Calculations on H1 Li1 Pt1 (P-6m2) with r²SCAN yield an energy of formation of -0.36 eV per atom. With rev-vdW-DF2, we obtain for CdBe2Br6 (Pmm2) an energy of formation of -0.93 eV per atom. With r²SCAN, we obtain for RbPd3Bi4 (P-3m1) a volume of 27.9 Å³ per atom. Calculations on Cd1 Ge1 Hg1 Te4 (I-4) with DD-r2SCANH with spin-orbit coupling yield an excess of the least direct gap over the band gap by DD-r2SCANH of 0.00 eV. Calculations on Ba1 Hg2 Sn2 (I4/mmm) (wavelength: 800, thickness: 10) with GGA-PBEsol yield a yellowness b* of -4, a chroma C* of 4, a share of sunlight that a flat surface absorbs of 38 %, a transmittance of daylight through a film 10 nm thick of 17 %, a width of the hyperbolic range of photon energy of 0.00 eV and a contrast of the reflectance between polarisations at 800 nm of 10 points. With r²SCAN, we obtain for Li2HgIn (Fm-3m) a net moment of 0.00 μB per atom. With an independent-particle absorption spectrum (r2SCAN, shifted to HSE06's gap), we obtain for Na1 O6 Re1 Sr2 (I4/m) a birefringence at 589 nm of 0.013, a refractive index at 589 nm of 2.23 and a theoretical height of the onset of absorption above the band gap of 0.26 eV. With r²SCAN, we obtain for Cu2 La3 (P4/mbm) an energy of formation of -0.07 eV per atom.